Calculations on the gas-phase dissociative electron attachment e⁻ + SiCl3Br → SiCl3 + Br⁻ with PBE0-D3(BJ)//ωB97X-D3(BJ) (remark: not checked against measurements) yield a thermochemical threshold E$_{th}$(0 K) of 0.57 eV.
With harmonic transition-state theory on rev-vdW-DF2, we obtain for detachment of acac from SiH$_3$ in SiH$_3$OC(CH$_3$)(CHC(CH$_3$)(O))* on Ni(111), with both fragments remaining adsorbed (acac: acetylacetonate) (remark: this method missed its lab check on barriers; the path may rise further; it probably has a faster way to split; only an estimate, as no saddle converged) a log10 of the reverse rate constant in s⁻¹ at 300 °C, per site at unit coverages of -3.7 and a log10 of the probability of reaction per surface impingement from the gas at 300 °C of -0.4.
Calculations on F on O's site in amorphous In-Ga oxide (In:Ga = 1:5) (mean over sites) with DD-PBE0 (remark: a learned potential made the glass; not checked against measurements) yield a reaction energy for filling the oxygen vacancy with ½F$_2$ (charge state 0 → +1, Fermi level at the CBM, negative if favorable) of -3.69 eV and a reaction energy for filling the oxygen vacancy with ½F$_2$ (charge state +2 → +1, Fermi level at the CBM, negative if favorable) of -5.58 eV.
Calculations on the phosphorus-carbon pair (P$_{\mathrm{Si}}$–C$_{\mathrm{Si}}$) in quartz (silicon(IV) oxide) in P3$_2$21 (charge 0, spin 1/2, about C1 symmetry, nucleus: Si with 4 O at 1.61 to 1.62 Å, 2.89 Å from the atom with the most spin) with DD-PBE0 on HSE06 geometries (remark: this charge is never the stable one) yield a net spin within the atom's Voronoi cell of 0.011 electrons.